With DFT (PBEsol), we obtain for Fe substituting for Co in Co2HfSi2 (I4/mmm) (10% Fe) a density of states within about 0.4 eV of the Fermi energy of 0.549 states/eV per atom.
Calculations on Al substituting for Si in B20 CoSi (P213) (1 in 16) with vdW-DF-C09 (remark: doubtful) yield a total magnetization of the cell of 0.090 μB and a maximum local spin moment of 0.007 μB.
Calculations on Ga substituting for Cd in CdSnO3 (R32) (1 in 6) with DFT (PBEsol) yield an energy of substitution of -0.90 eV.
Calculations on monoclinic ZnCdMg2S4 (Pm) with WC yield a hole conductivity effective mass (directional harmonic mean) of 0.639 mₑ.
Calculations on a neutral S monovacancy (site 2 of 2) in trigonal Zn2SeS (P3m1) (32-atom host supercell, chemical potentials taken from the elemental phases) with r2SCAN meta-GGA yield a ΔE_f of 4.14 eV.
Calculations on a neutral O monovacancy (site 4 of 4) in tetragonal Zr3HfO8 (P-4m2) (48-site supercell) with DFT (PBEsol) yield a maximum displacement of a host atom from its unrelaxed position of 0.089 Å.
With DFT (PBEsol), we obtain for the (0001) surface of hcp Fe (P63/mmc) (15.4 Å film) (remark: doubtful) a surface energy per unit area of 3.31 J/m^2. Experiment gives Fe (Im-3m) a mean surface energy of 2.17 J/m².
Calculations on a Ge dopant on an Al site (next to 6 Al and 6 Ti) in trigonal AlW2Ti2C3 (P3m1) (16.7% Ge doping) with DFT (PBE) yield a density of states within about 0.4 eV of the Fermi energy of 0.311 states/eV per atom.